[DFT-HSE06] ThCrS3 (space group Pnma) (remark: not the ground state; doubtful): calculated band gap = 0.4 eV